With r2SCAN+rVV10, we obtain for layered hexagonal AlN co-doped with 12.5 cat% Li and 12.5 cat% V, held flat (σ = 0, single SQS configuration, Al<sub>36</sub>Li<sub>6</sub>V<sub>6</sub>N<sub>48</sub>) (remark: not checked against measurements) a lattice constant a of 3.305 Å and a lattice constant c of 4.162 Å.
With r2SCAN+rVV10, we obtain for zinc blende AlN with Mg on 25% of the cation sites and Sn on 25% of the cation sites (stress-free, one quasi-random Al24Mg12Sn12N48 cell) (remark: not checked against measurements) a lattice constant a of 4.582 Å.
With LDA, we obtain for Pca2₁ ZrO<sub>2</sub> with Sc on 12.5% and Mo on 6.25% of the cation sites (σ = 0, single SQS configuration, Zr<sub>26</sub>Sc<sub>4</sub>Mo<sub>2</sub>O<sub>64</sub>) (remark: not checked against measurements) a lattice constant a of 5.204 Å, a lattice constant b of 4.995 Å and a lattice constant c of 5.015 Å.
With LDA, we obtain for rs-Al<sub>0.67</sub>Sc<sub>0.33</sub>N doped with 2.08 cation% Hf and 2.08 anion% C (σ = 0, single SQS configuration, Al<sub>31</sub>Sc<sub>16</sub>HfCN<sub>47</sub>) (remark: not checked against measurements) a lattice constant a of 4.193 Å.
Calculations on h-BN-like AlN with 6.25% Zr and 2.08% compensating vacancies on the cation sublattice, constrained to be planar (epitaxially strained to the (0001) plane of the wurtzite phase at -1% biaxial strain, single Al<sub>44</sub>Zr<sub>3</sub>N<sub>48</sub> SQS) with r2SCAN+rVV10 (remark: not checked against measurements) yield a lattice constant a of 3.117 Å and a lattice constant c of 4.501 Å.
Calculations on Mg/Ge co-doped zinc-blende GaN (16.7% Mg and 16.7% Ge, as fractions of cation sites) (σ = 0, single SQS configuration, Ga<sub>32</sub>Mg<sub>8</sub>Ge<sub>8</sub>N<sub>48</sub>) with GGA-PBEsol (remark: not checked against measurements) yield a lattice constant a of 4.520 Å.
Calculations on vacancy-compensated Ga-doped zinc-blende ZnO (Ga on 8.33% and vacancies on 4.17% of cation sites) (σ = 0, single SQS configuration, Zn<sub>42</sub>Ga<sub>4</sub>O<sub>48</sub>) with LDA yield a lattice constant a of 4.488 Å.
Calculations on layered hexagonal GaN co-doped with 16.7 cat% Zn and 16.7 cat% Zr, held flat (epitaxially strained to the (0001) plane of the wurtzite phase at -2% biaxial strain, single Ga<sub>32</sub>Zn<sub>8</sub>Zr<sub>8</sub>N<sub>48</sub> SQS) with LDA (remark: not checked against measurements) yield a lattice constant a of 3.173 Å and a lattice constant c of 5.222 Å.